Relaxed structures from a DFT study of the Te vacancy at the Cd core of the 30° Shockley partial in CdTe (F-43m)

They can include metastable forms and reference structures, such as a clean host or a free molecule. Learned potentials proposed many of the starting structures, and made any amorphous part.

The defect in the dipole's cell (Cd288Te287), relaxed in r2SCAN:
575
Lattice="24.8616 -22.7179 1.0841 23.4425 22.7179 -1.3517 0 0 18.5481" pbc="T T T"
Cd 33.186 11.872 -0.665
Te 30.524 10.886 -0.556
Cd 17.077 11.773 -0.579
Te 17.107 14.648 -0.585
Te 27.897 7.095 -0.471
Cd 22.49 8.008 -0.465
Cd 30.558 8.059 -0.548
Te 22.476 10.856 -0.502
Cd 25.155 11.808 -0.497
Te 25.166 14.649 -0.467
Cd 19.807 15.565 -0.484
Cd 27.848 15.617 -0.504
Te 19.853 18.424 -0.394
Te 27.884 18.451 -0.413
Cd 22.563 19.374 -0.369
Cd 25.544 0.48 -0.16
Cd 17.448 0.38 -0.062
Cd 23.025 -3.295 0.049
Te 20.365 -4.234 0.124
Te 36.591 -4.204 0.149
Cd 31.126 -3.317 0.069
Cd 36.588 -7.09 0.296
Cd 15.043 -3.237 0.347
Te 17.77 -8.016 0.352
Cd 12.416 -7.065 0.622
Cd 39.274 -3.418 0.589
Te 9.739 -8.032 0.737
Te 12.397 -4.27 0.697
Cd 7.128 -3.279 0.856
Te 47.595 -0.499 0.88
Te 39.561 -0.513 0.973
Te 7.212 -0.445 0.971
Cd 44.971 0.476 0.95
Cd 4.574 0.503 1.093
Te 4.857 3.336 1.339
Cd 7.584 4.253 1.345
Cd 39.94 4.479 1.422
Te 7.649 7.108 1.442
Cd 37.215 0.838 1.535
Te 39.926 7.267 1.454
Cd 10.367 7.978 1.548
Te 13.114 3.183 1.618
Te 37.25 3.576 1.613
Cd 34.559 8.106 1.593
Te 34.541 10.922 1.636
Cd 13.062 11.786 1.624
Te 15.761 7.039 1.721
Te 18.436 10.846 1.746
Cd 15.776 4.169 1.777
Cd 31.979 4.273 1.803
Te 31.919 7.099 1.761
Cd 18.439 7.983 1.803
Cd 26.535 8.035 1.846
Te 26.505 10.873 1.821
Cd 21.121 11.782 1.815
Cd 29.178 11.836 1.767
Te 21.143 14.636 1.836
Te 29.177 14.667 1.808
Te 21.274 3.31 1.921
Te 29.342 3.297 1.93
Cd 23.94 4.248 1.95
Te 23.864 7.089 1.861
Cd 23.833 15.585 1.858
Te 23.875 18.428 1.949
Cd 26.567 19.403 1.915
Cd 13.59 0.312 1.993
Te 34.887 -0.496 2.132
Cd 29.593 0.472 2.098
Te 26.928 -0.47 2.156
Cd 21.52 0.481 2.16
Te 18.881 -0.474 2.251
Te 32.506 -4.253 2.411
Te 24.396 -4.235 2.372
Cd 19.011 -3.297 2.449
Cd 27.065 -3.304 2.352
Te 21.709 -19.41 2.545
Cd 24.399 -18.433 2.465
Te 24.475 -15.597 2.546
Cd 27.164 -14.648 2.512
Te 27.18 -11.805 2.527
Cd 29.867 -10.876 2.536
Te 21.793 -8.002 2.546
Te 29.856 -8.026 2.484
Cd 24.465 -7.068 2.48
Cd 32.541 -7.113 2.533
Cd 35.196 -3.354 2.454
Te 35.24 -11.868 2.609
Cd 21.833 -10.828 2.58
Te 37.937 -8.052 2.627
Te 16.373 -4.272 2.63
Cd 19.184 -14.575 2.654
Te 19.154 -11.761 2.684
Cd 16.421 -7.082 2.68
Cd 40.63 -7.153 2.828
Cd 13.769 -10.836 2.862
Te 13.754 -8.027 2.924
Te 40.688 -4.278 2.887
Cd 11.117 -3.272 3.044
Cd 43.402 -3.342 3.02
Cd 8.41 -7.073 3.064
Te 8.432 -4.254 3.157
Te 43.574 -0.494 3.246
Te 11.176 -0.467 3.333
Cd 8.558 0.53 3.279
Cd 40.952 0.519 3.331
Te 3.253 -0.473 3.415
Cd 0.612 0.49 3.489
Te 8.935 3.342 3.673
Te 41.177 3.328 3.668
Cd 38.579 8.164 3.793
Cd 11.708 4.173 3.866
Te 11.694 7.043 3.891
Te 35.901 7.233 3.937
Cd 35.851 4.44 3.956
Cd 14.393 7.947 4.036
Te 14.402 10.825 3.954
Cd 33.19 11.866 3.963
Te 17.215 3.286 4.138
Te 19.82 7.074 4.132
Cd 30.561 8.053 4.082
Te 22.476 10.861 4.138
Te 30.528 10.881 4.076
Cd 17.084 11.762 4.066
Cd 25.156 11.809 4.143
Te 17.115 14.627 4.059
Cd 27.847 15.617 4.135
Te 33.291 3.323 4.165
Cd 19.886 4.224 4.23
Cd 27.979 4.255 4.243
Te 27.9 7.089 4.161
Cd 22.496 8.014 4.178
Te 25.165 14.65 4.176
Cd 19.806 15.565 4.158
Te 27.88 18.451 4.226
Te 25.321 3.306 4.276
Te 19.856 18.418 4.253
Cd 22.557 19.377 4.278
Cd 33.493 0.517 4.434
Te 14.901 -0.495 4.502
Te 22.896 -0.466 4.485
Te 30.883 -0.503 4.471
Cd 25.552 0.477 4.461
Cd 17.527 0.474 4.574
Te 28.423 -4.256 4.683
Cd 23.032 -3.296 4.686
Cd 31.1 -3.341 4.71
Te 25.697 -19.395 4.783
Cd 28.4 -18.442 4.752
Te 28.486 -15.598 4.829
Cd 25.834 -10.864 4.844
Te 25.808 -8.025 4.802
Cd 28.486 -7.099 4.795
Te 20.376 -4.243 4.767
Te 36.615 -4.218 4.805
Cd 20.424 -18.423 4.876
Cd 31.188 -14.674 4.851
Cd 23.153 -14.639 4.869
Te 23.154 -11.805 4.893
Te 31.209 -11.819 4.858
Cd 33.91 -10.923 4.93
Te 33.909 -8.051 4.858
Cd 20.437 -7.066 4.869
Cd 36.588 -7.104 4.933
Cd 15.026 -3.273 4.948
Te 20.47 -15.597 4.956
Cd 17.806 -10.836 5.015
Te 17.774 -8.021 4.995
Te 15.12 -11.749 5.18
Cd 39.316 -3.392 5.218
Cd 12.418 -7.079 5.262
Te 9.739 -8.035 5.371
Te 12.393 -4.273 5.356
Cd 7.127 -3.287 5.488
Te 47.559 -0.496 5.522
Te 7.22 -0.451 5.606
Te 39.581 -0.521 5.611
Cd 44.919 0.479 5.597
Cd 12.485 0.305 5.831
Cd 4.577 0.498 5.757
Te 4.862 3.331 5.985
Cd 7.595 4.242 6.006
Cd 39.944 4.389 6.006
Te 7.65 7.098 6.091
Te 39.928 7.19 6.076
Cd 37.215 0.768 6.198
Te 13.03 3.17 6.183
Cd 10.373 7.951 6.231
Te 37.243 3.52 6.259
Cd 34.538 8.143 6.269
Te 34.533 10.952 6.286
Cd 13.057 11.775 6.261
Cd 15.744 4.072 6.433
Te 15.738 6.971 6.362
Te 31.905 7.118 6.411
Cd 18.41 7.943 6.442
Te 18.436 10.809 6.382
Cd 29.182 11.825 6.402
Te 29.177 14.656 6.443
Cd 31.943 4.296 6.481
Te 23.871 7.084 6.497
Cd 26.544 8.027 6.483
Te 26.508 10.865 6.456
Cd 21.111 11.778 6.455
Te 21.138 14.634 6.481
Cd 23.826 15.589 6.498
Te 21.286 3.308 6.564
Te 29.317 3.296 6.581
Cd 23.954 4.242 6.591
Te 23.871 18.434 6.596
Cd 26.565 19.406 6.556
Te 26.88 -0.484 6.808
Te 34.85 -0.502 6.787
Cd 21.541 0.477 6.797
Cd 29.528 0.471 6.781
Te 18.898 -0.466 6.884
Te 32.48 -4.268 7.047
Te 24.385 -4.247 7.014
Cd 27.053 -3.317 6.993
Cd 24.384 -18.442 7.111
Cd 27.151 -14.655 7.146
Te 29.844 -8.036 7.119
Cd 24.453 -7.081 7.118
Cd 35.162 -3.366 7.07
Cd 18.998 -3.294 7.071
Te 21.695 -19.413 7.191
Te 24.463 -15.605 7.183
Te 27.17 -11.812 7.163
Cd 29.857 -10.885 7.17
Cd 21.822 -10.846 7.217
Te 21.783 -8.019 7.187
Cd 32.53 -7.128 7.161
Cd 19.175 -14.611 7.288
Te 35.239 -11.889 7.26
Te 19.147 -11.794 7.321
Te 37.935 -8.068 7.265
Cd 16.422 -7.065 7.312
Te 16.361 -4.26 7.262
Cd 13.771 -10.83 7.516
Cd 40.627 -7.165 7.459
Te 40.682 -4.299 7.532
Te 13.757 -8.022 7.568
Cd 8.409 -7.084 7.702
Cd 43.39 -3.36 7.663
Cd 11.078 -3.215 7.672
Te 8.42 -4.266 7.793
Te 43.566 -0.516 7.904
Cd 8.631 0.424 7.915
Cd 40.959 0.514 7.955
Te 3.204 -0.468 8.06
Te 11.224 -0.483 8.162
Cd 0.54 0.475 8.155
Te 8.921 3.279 8.32
Te 41.16 3.318 8.307
Cd 38.598 8.114 8.421
Cd 11.696 4.027 8.524
Te 11.704 6.945 8.543
Cd 35.858 4.425 8.6
Te 35.905 7.219 8.574
Te 14.396 10.808 8.588
Cd 33.184 11.869 8.621
Cd 14.375 7.931 8.66
Cd 30.556 8.055 8.742
Te 30.523 10.883 8.721
Cd 17.085 11.73 8.695
Te 17.128 14.594 8.676
Te 17.204 3.235 8.782
Te 33.288 3.324 8.809
Te 19.815 7.063 8.769
Te 27.897 7.087 8.808
Cd 22.492 8.003 8.807
Te 22.476 10.852 8.771
Cd 25.156 11.804 8.775
Te 25.167 14.646 8.808
Cd 19.804 15.578 8.803
Cd 27.849 15.613 8.768
Te 25.322 3.302 8.925
Cd 19.859 4.209 8.859
Cd 27.978 4.253 8.906
Te 19.842 18.434 8.914
Te 27.887 18.447 8.859
Cd 22.544 19.395 8.916
Te 14.864 -0.546 8.963
Te 22.893 -0.468 9.138
Te 30.873 -0.508 9.12
Cd 25.551 0.473 9.135
Cd 33.479 0.519 9.104
Cd 17.452 0.379 9.211
Te 28.417 -4.262 9.323
Cd 23.022 -3.3 9.327
Te 25.679 -19.409 9.429
Cd 28.383 -18.452 9.388
Te 25.803 -8.032 9.439
Cd 28.479 -7.105 9.432
Te 20.363 -4.24 9.4
Te 36.586 -4.244 9.416
Cd 31.092 -3.346 9.356
Cd 20.403 -18.444 9.527
Te 28.47 -15.606 9.464
Cd 31.169 -14.677 9.485
Cd 23.143 -14.647 9.508
Te 23.149 -11.814 9.531
Te 31.198 -11.823 9.494
Cd 25.828 -10.87 9.483
Te 33.897 -8.052 9.492
Cd 20.431 -7.065 9.507
Te 20.464 -15.613 9.597
Cd 33.895 -10.918 9.56
Cd 17.8 -10.842 9.645
Te 17.768 -8.026 9.627
Cd 36.582 -7.128 9.567
Cd 15.044 -3.236 9.621
Te 15.126 -11.789 9.811
Cd 39.258 -3.351 9.803
Cd 12.414 -7.064 9.901
Te 9.738 -8.034 10.014
Te 12.398 -4.269 9.972
Cd 7.13 -3.283 10.128
Te 39.585 -0.536 10.245
Te 47.443 -0.477 10.194
Te 7.209 -0.449 10.248
Cd 44.752 0.46 10.335
Cd 4.571 0.497 10.376
Te 4.857 3.33 10.617
Cd 7.583 4.249 10.619
Cd 39.949 4.332 10.683
Te 7.645 7.103 10.718
Te 39.929 7.149 10.72
Cd 37.221 0.744 10.803
Cd 10.365 7.969 10.822
Te 13.116 3.182 10.891
Te 37.237 3.5 10.9
Cd 34.555 8.113 10.922
Te 34.538 10.928 10.927
Cd 13.06 11.77 10.896
Te 15.762 7.037 10.997
Te 18.44 10.838 11.033
Cd 29.177 11.834 11.043
Cd 15.778 4.168 11.05
Te 23.863 7.086 11.135
Te 31.914 7.107 11.056
Cd 18.441 7.976 11.081
Cd 26.534 8.031 11.122
Te 26.505 10.869 11.094
Cd 21.123 11.779 11.087
Te 21.149 14.633 11.111
Te 29.179 14.665 11.081
Cd 23.835 15.591 11.13
Te 21.274 3.309 11.198
Te 29.338 3.294 11.231
Cd 23.941 4.244 11.229
Cd 31.973 4.283 11.152
Te 23.88 18.435 11.218
Cd 26.572 19.404 11.185
Cd 13.596 0.312 11.265
Te 34.852 -0.5 11.433
Cd 21.521 0.48 11.438
Te 18.882 -0.476 11.525
Te 26.927 -0.474 11.463
Cd 29.592 0.471 11.47
Te 24.392 -4.243 11.65
Cd 27.06 -3.309 11.636
Te 32.475 -4.272 11.69
Cd 35.151 -3.353 11.663
Cd 19.012 -3.299 11.725
Cd 24.359 -18.453 11.752
Te 24.453 -15.614 11.822
Cd 27.142 -14.662 11.785
Te 27.165 -11.818 11.802
Cd 29.852 -10.889 11.809
Te 21.786 -8.019 11.82
Te 29.838 -8.039 11.757
Cd 24.457 -7.078 11.757
Cd 32.522 -7.131 11.797
Te 21.666 -19.431 11.852
Cd 19.158 -14.612 11.916
Te 35.236 -11.878 11.884
Cd 21.819 -10.847 11.852
Te 37.934 -8.069 11.905
Te 16.373 -4.275 11.904
Te 19.144 -11.794 11.954
Cd 16.421 -7.084 11.953
Cd 13.771 -10.841 12.134
Cd 40.645 -7.21 12.064
Te 40.724 -4.334 12.065
Te 13.754 -8.032 12.197
Cd 8.411 -7.073 12.339
Cd 11.119 -3.27 12.317
Cd 43.409 -3.261 12.317
Te 8.435 -4.254 12.429
Cd 8.566 0.533 12.546
Te 11.181 -0.466 12.604
Te 43.215 -0.439 12.616
Te 3.222 -0.47 12.685
Cd 0.571 0.478 12.742
Te 8.941 3.344 12.945
Cd 40.381 0.377 12.997
Te 41.156 3.225 12.971
Cd 38.592 8.136 13.036
Cd 11.713 4.176 13.139
Te 11.697 7.046 13.165
Te 35.926 7.176 13.22
Te 14.404 10.83 13.232
Cd 33.186 11.874 13.248
Cd 35.934 4.37 13.315
Cd 14.396 7.95 13.311
Cd 17.085 11.769 13.346
Te 17.111 14.64 13.338
Te 17.214 3.287 13.413
Te 19.818 7.076 13.413
Te 27.896 7.093 13.441
Cd 30.555 8.061 13.374
Te 22.478 10.859 13.411
Te 30.524 10.888 13.356
Cd 25.157 11.808 13.414
Te 25.17 14.649 13.444
Cd 19.807 15.566 13.424
Cd 27.851 15.618 13.407
Te 33.338 3.294 13.456
Cd 19.884 4.226 13.505
Cd 27.977 4.259 13.537
Cd 22.496 8.012 13.45
Te 19.867 18.427 13.515
Te 27.888 18.452 13.494
Cd 22.571 19.393 13.544
Te 25.32 3.308 13.558
Te 14.902 -0.495 13.775
Te 22.893 -0.467 13.766
Te 31.006 -0.47 13.79
Cd 17.527 0.475 13.847
Cd 25.546 0.479 13.758
Cd 33.676 0.493 13.885
Cd 28.393 -18.444 14.022
Te 20.377 -4.246 14.042
Te 28.441 -4.243 13.962
Cd 23.033 -3.297 13.964
Cd 31.114 -3.308 14.005
Te 25.693 -19.406 14.054
Te 28.479 -15.6 14.099
Cd 31.181 -14.679 14.125
Cd 23.138 -14.642 14.143
Te 31.199 -11.825 14.131
Cd 25.83 -10.861 14.12
Te 33.88 -8.072 14.129
Te 25.814 -8.021 14.077
Cd 20.437 -7.07 14.142
Cd 28.492 -7.087 14.073
Te 36.509 -4.25 14.069
Cd 20.363 -18.427 14.166
Te 20.455 -15.6 14.229
Te 23.151 -11.807 14.168
Cd 33.9 -10.942 14.204
Cd 36.55 -7.145 14.199
Cd 15.027 -3.273 14.222
Cd 17.804 -10.843 14.279
Te 17.774 -8.027 14.266
Te 15.124 -11.773 14.44
Cd 39.25 -3.925 14.369
Cd 12.418 -7.076 14.533
Te 9.738 -8.028 14.649
Te 12.394 -4.271 14.63
Cd 38.107 0.489 14.709
Cd 7.132 -3.284 14.759
Te 47.494 -0.477 14.779
Cd 44.844 0.51 14.761
Te 7.228 -0.448 14.87
Cd 4.589 0.504 15.002
Cd 12.487 0.307 15.103
Cd 39.828 4.428 15.148
Te 4.871 3.336 15.249
Cd 7.603 4.249 15.276
Te 39.93 7.214 15.35
Te 7.656 7.105 15.362
Te 13.032 3.173 15.459
Te 37.311 3.242 15.505
Cd 10.379 7.96 15.506
Cd 34.555 8.129 15.525
Cd 13.063 11.796 15.535
Te 15.739 6.977 15.638
Te 34.54 10.939 15.556
Cd 15.744 4.076 15.708
Cd 31.977 4.285 15.745
Te 31.916 7.112 15.683
Cd 18.408 7.955 15.72
Te 18.432 10.824 15.667
Te 26.506 10.871 15.731
Cd 21.114 11.775 15.727
Cd 29.178 11.833 15.679
Te 21.142 14.631 15.745
Te 29.176 14.663 15.719
Te 21.281 3.31 15.839
Te 23.867 7.088 15.772
Cd 26.538 8.035 15.758
Cd 23.831 15.586 15.764
Cd 26.577 19.408 15.824
Te 29.339 3.3 15.857
Cd 23.946 4.248 15.865
Te 23.884 18.431 15.853
Te 35.389 -0.366 16.019
Te 26.915 -0.471 16.085
Cd 21.53 0.479 16.07
Cd 29.572 0.472 16.06
Te 18.891 -0.467 16.158
Te 24.398 -4.237 16.289
Te 32.54 -4.224 16.32
Cd 18.997 -3.294 16.344
Cd 27.067 -3.305 16.27
Cd 24.384 -18.429 16.369
Cd 27.158 -14.642 16.417
Te 27.181 -11.798 16.436
Cd 29.867 -10.862 16.444
Te 29.868 -8.01 16.394
Cd 24.462 -7.071 16.393
Cd 32.554 -7.086 16.44
Cd 35.178 -3.174 16.365
Te 21.693 -19.396 16.461
Te 24.469 -15.592 16.452
Te 35.247 -11.878 16.535
Cd 21.826 -10.835 16.489
Te 21.791 -8.008 16.461
Te 37.938 -8.04 16.537
Te 16.361 -4.261 16.535
Cd 19.176 -14.593 16.553
Te 19.149 -11.777 16.594
Cd 16.422 -7.066 16.581
Cd 40.63 -7.123 16.732
Cd 13.773 -10.833 16.769
Te 13.758 -8.025 16.835
Te 40.656 -4.209 16.768
Cd 43.409 -3.361 16.912
Cd 11.079 -3.213 16.947
Cd 8.407 -7.075 16.979
Te 8.419 -4.258 17.069
Te 43.592 -0.497 17.151
Cd 8.631 0.429 17.185
Te 3.232 -0.466 17.307
Te 11.224 -0.48 17.433
Cd 0.581 0.495 17.354
Te 8.923 3.284 17.593
Te 41.169 3.574 17.57
Cd 35.937 4.354 17.741
Cd 38.575 8.144 17.672
Cd 41.291 0.855 17.813
Cd 11.698 4.034 17.799
Te 11.707 6.953 17.818
Te 35.921 7.165 17.816
Cd 14.377 7.943 17.934
Te 14.398 10.824 17.862
Te 33.348 3.294 18.05
Te 19.814 7.066 18.042
Te 17.201 3.237 18.057
Cd 19.855 4.212 18.133
Te 14.86 -0.546 18.239
Cd 33.674 0.472 18.198
Te 25.321 3.309 18.193
Cd 27.976 4.262 18.16
Te 22.889 -0.464 18.405
Te 31.007 -0.479 18.354
Te 28.45 -4.238 18.596
Te 25.695 -19.394 18.681
Cd 28.399 -18.439 18.651
Te 28.481 -15.594 18.733
Te 25.824 -8.008 18.713
Cd 28.503 -7.082 18.706
Cd 20.468 -18.351 18.793
Cd 31.179 -14.664 18.756
Cd 23.183 -14.607 18.781
Te 23.17 -11.778 18.805
Te 31.208 -11.809 18.765
Cd 33.904 -10.901 18.833
Cd 25.851 -10.845 18.756
Te 33.909 -8.033 18.768
Cd 20.433 -7.058 18.779
Te 20.495 -15.536 18.872
Cd 17.802 -10.832 18.918
Te 15.122 -11.764 19.079
